First-principles data

At the r²SCAN level, Ni at the Σ9 (114)[1-10] symmetric tilt grain boundary in fcc Rh (0.82 solute atoms per nm²) (remark: this method missed its lab check) shows a segregation energy from its most stable site in bulk Rh (negative if bound) (most stable site) of -0.21 eV.